First-principles data

formula & symmetry & case & functional & remark & result \\
\hline
tetragonal LaRh$_{2}$Si$_{2}$ & I4/mmm & structure optimized with r2SCAN & r2SCAN + Boltzmann transport with a constant mean free path & not checked against measurements & orbital MR (B ⊥ I, Bλ = 100 T nm, three-axis average) 0.83 %; orbital MR (B ⊥ I, Bλ = 1000 T nm, three-axis average) 26 %; longitudinal orbital MR (three-axis average, field × mean free path = 100 T nm) 0.32 %; longitudinal orbital MR (three-axis average, field × mean free path = 1000 T nm) 11 % \\
gas-phase ion-pair formation e⁻ + Mo(PhEt)(CO)3 → Mo(PhEt)(CO)2⁻ + CO⁺ + e⁻ & - & PhEt: ethylbenzene & PBE0-D3(BJ)//ωB97X-D3(BJ) & not checked against measurements & 0 K thermochemical threshold energy 15.15 eV \\
non-crystalline In–Ga–Zn oxide with [In]:[Ga]:[Zn] = 1:2:1 & - & H atom (neighbours Zn at 1.61 Å (which has 3 O), In at 2.17 Å (5 O); nearest O at 2.42 and 2.53 Å) at interstitial H (charge -1; as H on metal; nearest metals Zn at 1.6 Å, In at 2.2 Å, Ga at 2.2 Å, Ga at 3.3 Å and Zn at 3.6 Å) & LAK on r2SCAN geometries & such values missed their lab check, which had only other elements; a learned potential made the glass; usually not the lowest form at this charge; includes a lasting rearrangement of the glass & electric quadrupole coupling constant C_Q of the ²H nucleus 0.065 MHz; asymmetry η$_{Q}$ of the quadrupole coupling tensor 0.33 \\
Si dangling bond (backed by three O) with added OH near the interface of SiO2 on Si(110) & - & 4.3 Å from interface 2 on the amorphous SiO$_{2}$ side & HSE & one site in one model; shallow levels aren't counted; a lower structure may be missing & charge state stable for all Fermi levels in the Si band gap 0.00 e \\
TaCl$_{5}$ on the hydroxylated (0001) surface of hexagonal La$_{2}$O$_{3}$ carrying 10.0 OH groups per nm² & - & undissociated, 0.83 molecules/nm² & HSE06-D3//r2SCAN+rVV10 & not checked against measurements; one of several forms of this termination; the surface is metastable, as it has a lower form; a bond of the surface opens & energy of adsorption, negative when adsorption is favorable -4.54 eV \\
Si & - & substitutional Pd impurity, lowest-energy configuration for each charge state & HSE & - & relaxation volume of the defect with charge +1, electron chemical potential at the VBM -1.2 Å^3; relaxation volume (charge state +1, electron reservoir at the CBM) -4.0 Å^3; min. slope of formation energy vs. (001) biaxial tensile strain across orientational variants of the defect, q = +1, E$_{F}$ = VBM -34 meV/%; largest (most positive) strain derivative of the formation energy among defect orientations, (001) biaxial tension, charge state +1, Fermi level at the valence band maximum 31 meV/%; strain derivative of the defect formation energy for uniaxial stress along [110] (tensile strain positive), charge state +1, E$_{F}$ at the VBM, minimum over defect orientations -67 meV/%; max. dE_f/dε over orientations (uniaxial stress ∥ [110], tensile ε > 0, q = +1, E$_{F}$ = E$_{VBM}$) 35 meV/% \\
a-InGaZnO$_{4}$ with a surface OH coverage of 6.9 per nm² & - & reaction O-H* + HfCl4 → O-HfCl3* + HCl at a full inhibitor layer of aniline (bound by aniline + OH* → C6H6N* + H2O; 4.3 per nm²), cell footprint 1.16 nm², gas pressure set to 10 Pa & transition-state theory on r2SCAN+rVV10 & not checked against measurements; from a constrained structure, not a true saddle; one patch of a glass that a learned potential made; the slab has a lower form; the top may be a constrained point on the way into the layer; with estimated vibrations & log10 of the pre-exponential factor for the reaction from the adsorbed state in s⁻¹ at 250 °C 10.6; log k (base 10, k in s⁻¹) for the surface reaction from the adsorbed state at 250 °C -2.8 \\
free-standing (101) slab of polar orthorhombic (Pca21) ZrO$_{2}$ with 8 cation layers & - & polar axis: c, surface substitution: O by NH, 1 per face, cell area: 37 Å² & one-shot HSE06 on r2SCAN+rVV10 orbitals and geometries & not checked against measurements; it may have no barrier to the lower form; sensitive to the arrangement of H; only metastable; the k-mesh can miss a band edge & depth of the bulk conduction band minimum below the vacuum level of the positive polar face 0.58 eV; bulk-referenced electron affinity (negative polarization face) 2.85 eV \\
the gas-phase reaction Cu(nacnac)(NCMe) → Cu(nacnac) + MeCN & - & NCMe: acetonitrile, nacnac: N,N'-dimethyl-2,4-pentanediiminato & a collision-limit estimate on r2SCAN-D4//PBE0-D3(BJ) & not checked against measurements & log10 of an upper bound on the high-pressure rate constant in s⁻¹ at 200 °C 4.8; log10 of an upper bound on the high-pressure rate constant in s⁻¹ at 300 °C 6.9; log10 of an upper bound on the high-pressure rate constant in s⁻¹ at 400 °C 8.4 \\
I atom elimination from AsH$_{2}$I upon gas-phase electron capture to leave the AsH$_{2}$⁻ anion & - & - & PBE0-D3(BJ)//ωB97X-D3(BJ) & not checked against measurements & 0 K thermochemical threshold energy 0.94 eV \\
gas-phase ion-pair dissociation e⁻ + CFCl → CCl⁺ + F⁻ + e⁻ & - & - & CCSD(T)//ωB97X-D3(BJ) & not checked against measurements & 0 K thermochemical threshold energy 10.35 eV \\
4H-SiC & - & defect pair of F at the C position and N at the C position, 4H polytype, charge +1, spin 1/2, on the hexagonal site of C and the quasi-cubic site of C, about C1 symmetry, nucleus: Si with 3 C at 1.87 to 1.99 Å, 3.11 Å from the atom with the most spin & DD-PBE0 on HSE06 geometries & this charge is never the stable one; rough, as it's sensitive to the k-mesh; the isotropic part lacks core polarization & A$_{iso}$(²⁹Si) 37.1 MHz; ²⁹Si anisotropic HFCC A$_{aniso}$ (A∥ = A$_{iso}$ + 2A_aniso) -4.60 MHz \\
(101) surface of α-cristobalite SiO$_{2}$ with a single-silanol density of 4.9 nm⁻² & - & surface Si atom (bonded to 3 O, and to F of the adsorbate; 1.8 Å below the adsorbate-free surface's top heavy atom) beside reacted XeF2 (split into FHOXe (with OH from the slab, with no bond to the surface) and F (on Si)), adsorbed at an areal density of 0.61/nm² & r2SCAN on r2SCAN+rVV10 geometries & other products may be lower & Bader charge on Si in the ground state 3.24 e; net Bader charge of the core-ionized silicon atom, core-hole charge included 3.54 e \\
bilayer van der Waals heterostructure of SnS$_{2}$ on GaSe in the antiparallel AbbA CbA configuration & - & site letters run upward, cations lowercase and anions uppercase, layers constrained to equal in-plane lattice constants & optB86b-vdW & not checked against measurements & calculated energy band gap 0.59 eV \\
gas-phase reaction Hf(NMe2)4(NH3) → Hf(NMe2)4 + NH3 & - & - & r2SCAN-D4//PBE0-D3(BJ) & not checked against measurements & BDE_298 40.9 kJ/mol \\
single gas-phase pair of neutral P and Tl atoms & - & lowest-energy state found, μ > 0 for Tl(δ+) polarity & scalar-relativistic r2SCAN & - & μ at 0.25 Å separation 0.09 D; μ at 0.3 Å separation 4.65 D; μ at 0.35 Å separation 5.19 D; μ at 0.4 Å separation 2.78 D; μ at 0.45 Å separation 1.39 D; μ at 0.5 Å separation 1.04 D \\